Task: estimate the r²SCAN+rVV10 result for TiBr4 adsorbed on bare Cu(111) (0.88 nm² cell).
Answer: shortest adsorbate–surface Ti–Cu distance (Ti of the adsorbate, Cu of the surface) 2.32 Å, shortest adsorbate–surface Br–Cu distance (Br of the adsorbate, Cu of the surface) 2.55 Å, largest relative Ti–Br bond length change (elongation) in the adsorbed molecule 11 % and Q_Bader(adsorbate) -0.50 e